Simulation summary

When Mg2CuAlTe4 (I-42m) is calculated with r2SCAN, the computed Eg (direct) is 1.949 eV.
We ran MACE-MPA-0 (machine-learned potential) on AuPd5 (Cmmm, No. 65) and found that its cell volume per atom is 16 Å^3/atom.
When Ba2In2O5 (Ima2) (+0.5% biaxial strain in the (001) plane) is calculated with PBEsol, the average electron effective mass is 0.24 m_e.
When CuInNi2Sn4 (P-3m1, No. 164) is calculated with HSE06, the computed Eg is 0.0 eV.
When CoNi3Pt4 (I4/mmm, No. 139) (at 1.5 GPa) is calculated with TPSS, the electronic density of states near the Fermi level (within about 0.2 eV) is 1.211 states/eV per atom, the near-EF spin polarization is -60.05 % and the largest local spin magnetic moment μ_spin is 1.935 Bohr magnetons.
We ran r2SCAN-L on Co4NiPt3 (Immm, No. 71) and found that its magnetic moment is 1.2 μB per atom.
When Co4Nb8Sb3Sn (Cm, No. 8) (-1.2% biaxial strain in the (100) plane) is calculated with r2SCAN, the first-shell Sb bond distance (max.) is 2.921 Å and the strain along the (100) plane normal is 0.768 %.
When Ag4InSc5 (P4/mmm, No. 123) is calculated with SevenNet-l3i5 (machine-learned potential), the enthalpy of formation is -0.3 eV/atom.
We ran GFN1-xTB (tight binding) on W4S3Se5 (Pm) (+0.8% biaxial strain in the (001) plane) (remark: doubtful: it relaxed to a cell whose proportions differ from the given one's by over 8%) and found that its cell volume per atom is 18 Å^3/atom.
We ran PBEsol on SnGe7C2 (I-4m2) (+0.75% uniaxial strain along [100]) and found that its strain energy Es is 0.410 meV atom⁻¹ and its uniaxial tensile stress (negative in compression) is 0.899 GPa.
We ran PBEsol+SOC on Fe3N (triiron nitride) (P-6m2, No. 187) and found that its computed Eg is 0.0 eV.
When GaSeTeTl (P-6m2, No. 187) is calculated with optB88-vdW, the computed Eg is 0.0 eV.